First-principles data

SiCl4 on Me-amd-precovered Ni/Si-terminated NiSi(111) (1.9 Me-amd/nm²), 1.54 nm² cell, Me-amd: N,N'-dimethylacetamidinate / optB88-vdW//rev-vdW-DF2 (remark: the same calculation in rev-vdW-DF2 missed its lab check on clean surfaces; the search may have missed a lower arrangement of the layer) / adsorption energy (negative if bound): -0.72 eV
I* on Ru(0001) with 5.9 pre-adsorbed Cl* per nm², 1.02 nm² of surface per periodic cell / optB88-vdW//rev-vdW-DF2 (remark: the same calculation in rev-vdW-DF2 missed its lab check on clean surfaces) / adsorption energy (negative if bound): -3.07 eV / change in adsorption energy from the clean surface (positive if weaker): 0.54 eV